Calculated properties

According to r²SCAN-D4/SMD//B3LYP-D4 with no outer waters, the reaction [Hf(OH)4(H2O)2] + C2H5NO2 ⇌ [Hf(C2H4NO2)(OH)3(H2O)2] + H2O in aqueous solution (ligand, in any protonation state: acetohydroxamate) (remark: not checked against measurements, and ωB97M-V/SMD's mean absolute error on binding constants is 8.1 log units) has a common logarithm of the reaction equilibrium constant at 25 °C of 6.2.
At the r²SCAN-D4/SMD//B3LYP-D4 with no outer waters level, the reaction [As(OH)3] + C2H4O2 ⇌ [As(C2H3O2)(OH)2] + H2O in aqueous solution (ligand, in any protonation state: acetate) (remark: not checked against measurements, and ωB97M-V/SMD's mean absolute error on binding constants is 8.1 log units) shows a common logarithm of the reaction equilibrium constant at 25 °C of -3.1.
According to DLPNO-CCSD(T)/CBS//B3LYP-D4 plus ωB97M-V/SMD solvation with no outer waters, complex formation in water (C2H5NO2 + [TiO(OH)4]²⁻ → [TiO(C2H4NO2)(OH)3(H2O)]²⁻) (ligand, in any protonation state: glycinate) (remark: not checked against measurements, and ωB97M-V/SMD's mean absolute error on binding constants is 8.1 log units) has a common logarithm of the reaction equilibrium constant at 25 °C of 2.3.
At the DLPNO-CCSD(T)/CBS//B3LYP-D4 plus ωB97M-V/SMD solvation with no outer waters level, the reaction [MoO4]²⁻ + C2H2O4 ⇌ [MoO3(C2O4)]²⁻ + H2O in aqueous solution (ligand, in any protonation state: oxalate) (remark: not checked against measurements, and ωB97M-V/SMD's mean absolute error on binding constants is 8.1 log units) shows a common logarithm of the reaction equilibrium constant at 25 °C of 14.9.
According to r²SCAN-D4/SMD//B3LYP-D4 with 12 explicit outer waters, the aqueous equilibrium [GeF3(OH)2]⁻ + HF ⇌ [GeF4(OH)(H2O)]⁻ (remark: not checked against measurements, and ωB97M-V/SMD's mean absolute error on binding constants is 1.8 log units) has a common logarithm of the reaction equilibrium constant at 25 °C of 5.1.
At the PBE0-D3(BJ)/SMD//B3LYP-D4 with 12 explicit outer waters level, the aqueous equilibrium [TaO(OH)3(H2O)2] + C4H7NO4 ⇌ [Ta(C4H5NO4)(OH)3] + 3 H2O (ligand, in any protonation state: L-aspartate) (remark: not checked against measurements, and ωB97M-V/SMD's mean absolute error on binding constants is 1.8 log units) shows a common logarithm of the reaction equilibrium constant at 25 °C of 5.1.
At the PBE0-D3(BJ)/SMD//B3LYP-D4 with no outer waters level, the formation of [Zr(C4H3O6)(OH)(H2O)3] from [Zr(OH)4(H2O)2] and C4H6O6 in aqueous solution with release of 2 H2O (ligand, in any protonation state: L-tartrate) (remark: not checked against measurements, and ωB97M-V/SMD's mean absolute error on binding constants is 8.1 log units) shows a common logarithm of the reaction equilibrium constant at 25 °C of 10.9.
At the r²SCAN-D4/SMD//B3LYP-D4 with no outer waters level, the ligand exchange [Ge(OH)6]²⁻ + C6H8O7 → [Ge(C6H4O7)(OH)2(H2O)]²⁻ + 3 H2O in water (ligand, in any protonation state: citrate) (remark: not checked against measurements, and ωB97M-V/SMD's mean absolute error on binding constants is 8.1 log units) shows a common logarithm of the reaction equilibrium constant at 25 °C of 26.6.
According to ωB97M-V/SMD//B3LYP-D4 with 12 explicit outer waters plus a DLPNO-CCSD(T) correction found without them, the aqueous equilibrium [Ti(OH)4(H2O)2] + H3P2O7⁻ + H⁺ ⇌ [TiO(H2P2O7)(H2O)3] + 2 H2O (ligand, in any protonation state: pyrophosphate) (remark: not checked against measurements, and ωB97M-V/SMD's mean absolute error on binding constants is 1.8 log units; a species often fell apart among outer waters) has a common logarithm of the reaction equilibrium constant at 25 °C of 22.1.
At the ωB97M-V/SMD//B3LYP-D4 with 12 explicit outer waters level, the aqueous equilibrium [TaO(OH)3(H2O)2] + C10H16N2O8 ⇌ [Ta(C10H12N2O8)(OH)(H2O)] + 4 H2O (ligand, in any protonation state: ethylenediaminetetraacetate) (remark: not checked against measurements, and ωB97M-V/SMD's mean absolute error on binding constants is 1.8 log units) shows a common logarithm of the reaction equilibrium constant at 25 °C of 14.1 and a standard reaction Gibbs energy at 25 °C of -80.7 kJ mol⁻¹.
According to ωB97M-V/SMD//B3LYP-D4 with no outer waters and a literature proton hydration energy, the aqueous equilibrium [Hf(OH)2(H2O)6]²⁺ + Cl⁻ + H⁺ ⇌ [HfCl(OH)(H2O)6]²⁺ + H2O (remark: not checked against measurements, and ωB97M-V/SMD's mean absolute error on binding constants is 8.1 log units) has a common logarithm of the reaction equilibrium constant at 25 °C of 5.0 and a standard reaction Gibbs energy at 25 °C of -28.5 kJ mol⁻¹.
According to PBE0-D3(BJ)/SMD//B3LYP-D4 with no outer waters, the aqueous equilibrium [SiO2(OH)2]²⁻ + C6H6O ⇌ [SiO2(C6H5O)(OH)]²⁻ + H2O (ligand, in any protonation state: phenolate) (remark: not checked against measurements, and ωB97M-V/SMD's mean absolute error on binding constants is 8.1 log units) has a common logarithm of the reaction equilibrium constant at 25 °C of -1.2.